Calculated properties

Ti2NbMn3 [P4/mmm] / r²SCAN (remark: doubtful) / electronic density of states near the Fermi level (within about 0.4 eV) 0.688 states/eV per atom / spin polarisation in the vicinity of the Fermi level -49.54 % / highest spin magnetic moment among all atomic sites 2.912 μB
ordered Mg2Sn0.5Si0.5O4 [C2/m], neutral Si interstitial (Si_i), 28-atom cell / DD-RSH-CAM / calculated largest gap near E_F 3.124 eV / calculated energy separation between the highest filled and lowest empty states 3.124 eV
MgScNiCu [F-43m], Hf substituting for Sc (Hf_Sc), 1 in 8 / SG4 / electronic density of states near the Fermi level (within about 0.4 eV) 0.660 states/eV per atom
Ba6Sr2Pd [Fm-3m] / r2SCAN+SOC / atomic volume 58.8 Å3/atom
SbGaSe2Te [Pm], sheet, 2 layers / v2-sregTM (remark: doubtful) / VBM depth below vacuum 5.70 eV
MgPd3O6 [Cmmm], neutral O vacancy (V_O) (3-fold site), 40-atom cell / DSH / calculated largest gap near E_F 0.898 eV / calculated energy separation between the highest filled and lowest empty states 0.898 eV
Ti3Ru2Pt [P4/mmm], (101) surface, 5.9 Å film / LDA / calculated band-gap energy 0.00 eV
ScAlN2 [P3m1], Sn substituting for Al (site 1 of 2), 1 in 8 / B3PW91 (remark: doubtful) / total spin magnetic moment of the cell 0.500 μB / highest spin magnetic moment among all atomic sites 0.080 μB
TaRhCoZn (100) [I-4m2], 4.0 Å film / r²SCAN / surface energy σ 2.35 J m-2
ordered SrSe0.8Te0.2 [I4/m] / BEEF-vdW (remark: doubtful) / CBM effective mass 0.40 m_0
cinnabar (mercuric sulfide) [P3221], Se substituting for Hg (Se_Hg), 1 in 12 / HSE06 (remark: doubtful: it includes the strain energy of another functional's geometry) / energy of substitution 1.48 eV
LuCr4Al8 [I4/mmm], neutral Cr vacancy, 26-atom cell, from the pure elements / PET-OMat-S (machine-learned potential) / ΔE_f 1.30 eV
Ta3W2Fe [P4/mmm], Al substituting for Fe (Al_Fe), 1 in 4 / r²SCAN / electronic density of states near the Fermi level (within about 0.4 eV) 0.668 states/eV per atom / spin polarisation in the vicinity of the Fermi level 10.27 % / total spin magnetic moment of the cell 3.241 μB / highest spin magnetic moment among all atomic sites 2.109 μB
MnFe2Al3, slab model of the (101) surface, about 8 Å thick ({310} on the underlying cubic axes), with Cd for the outermost Al / HSE06 (remark: doubtful) / work function Φ 4.05 eV
Al3AsSb2 (10-10) [P63mc], 7.3 Å film / PBEsol / VBM depth below vacuum 4.88 eV
CsTlIn2I4 [P2/m], neutral I vacancy (V_I) (next to 1 Cs, 3 In and 2 Tl), 32-atom cell / PBEsol / total spin magnetic moment of the cell 1 μB / highest spin magnetic moment among all atomic sites 0.151 μB